Simulation summary

Within Tersoff (force field), orthorhombic GeSi3 [No. 42] (under biaxial strain of +2% in the (100) plane) is found to have an E_strained − E_unstrained of 8.723 meV per atom and a direction-averaged in-plane stress σip (positive for tension) of 3.084 GPa. NbW6 [C2/m] (+1% biaxial strain in the (001) plane) was studied in PET-OMAD-S (machine-learned potential), where its E_strained − E_unstrained equals 4.202 meV per atom and its direction-averaged in-plane stress σip (positive for tension) equals 4.217 GPa. zinc blende SiSn (-1% [111] uniaxial strain) was studied in GFN1-xTB (tight binding), where its E_strained − E_unstrained equals 0.622 meV per atom and its uniaxial stress (+ tensile, − compressive) equals -0.742 GPa. Within PET-OMat-S (machine-learned potential), orthorhombic CHfN3Zr3 [No. 38] (-1.2% [001] uniaxial strain) is found to have an E_strained − E_unstrained of 2.506 meV per atom and a uniaxial stress (+ tensile, − compressive) of -5.585 GPa. Within PBE, rhombohedral ClO3Rb [No. 160] (-0.8% [1-100] uniaxial strain) is found to have an E_strained − E_unstrained of 0.063 meV per atom and a uniaxial stress (+ tensile, − compressive) of -0.149 GPa. Within PET-MAD-S 1.6 (machine-learned potential), η2-AlCu (+2.4% [001] uniaxial strain) is found to have an E_strained − E_unstrained of 3.644 meV per atom and a uniaxial stress (+ tensile, − compressive) of 3.506 GPa. Within SevenNet-l3i5 (machine-learned potential), Nb2WMo3 [Cmm2] (-2% biaxial strain in the (001) plane) is found to have an E_strained − E_unstrained of 10.11 meV per atom and a direction-averaged in-plane stress σip (positive for tension) of -5.246 GPa. Within rigid-ion Morse (force field), perovskite GeMgO3 (+1.5% [001] uniaxial strain) is found to have an E_strained − E_unstrained of 1.988 meV per atom and a uniaxial stress (+ tensile, − compressive) of 4.483 GPa.